First-principles data

Compound & Symmetry & Functional & Mean interatomic distance between molybdenum and its 4 nearest neighbouring atoms [angstrom] \\
\hline
Ta$_{4}$Nb$_{2}$Mo & No. 65 & DFT-r2SCAN & 2.581 \\
CrMoC & No. 46 & DFT-r2SCAN & 2.242 \\